crystal; space group; system; method; remark; result
tetragonal Ag4CuMg5; P4/mmm; -; AM05; doubtful; N(E) within ~0.4 eV of E_F 0.273 states/eV per atom
BaSi2-type strontium digermanide; -; neutral interstitial argon, 24-atom cell, Ge-rich; HSE; doubtful: it includes the strain energy of another functional's geometry; formation enthalpy 3.9 eV
monoclinic Co2Sn3Y3; C2/m; -; GGA-PBEsol; without LO-TO splitting; highest phonon wavenumber at q = 0 (without LO–TO splitting) 263 1/cm
ZrVSb; I4/mmm; (001) surface, 14.3 Å film; HSE; -; N(E) within ~0.2 eV of E_F 0.543 states/eV per atom